{"compound": "clean Cu(100) surface", "system": "surface Cu atom (bonded to 8 Cu, and to N of the adsorbate; 0.3 Å above the adsorbate-free surface's top heavy atom) beside intact adsorbed HfCp(NMe2)3, coverage 0.99 × 10¹⁴ cm⁻²", "method": "r2SCAN ΔSCF on r2SCAN+rVV10 geometries", "remark": "its lab check passed, but had no case like this", "Cu 2p3/2 binding energy (referenced to the Fermi level, calibrated to one measured line) [eV]": 932.58, "Cu 2p3/2 chemical shift referenced to the substrate's own Cu 2p3/2 line [eV]": -0.23, "Cu 2p3/2 initial-state shift vs. the substrate line [eV]": -0.33, "relaxation contribution to the Cu 2p3/2 chemical shift with respect to the substrate peak [eV]": 0.10}
{"compound": "bare Cu2O(111)", "system": "surface Cu atom (bonded to O, and to N of the adsorbate; 0.5 Å below the adsorbate-free surface's top heavy atom) beside intact adsorbed pyridine, coverage 0.81 per nm²", "method": "HSE06 ΔSCF on r2SCAN+rVV10 geometries", "remark": "its lab check passed, but had no case like this; another termination may be more stable; the surface is metastable, as it has a lower form; includes a rearrangement of the slab; its calibration, in a metal, may not carry over; less sure for a transition metal in a compound", "Cu 2p3/2 core-level binding energy (CLBE, from the surface's pre-adsorption vacuum level, aligned to one measured peak) [eV]": 937.98}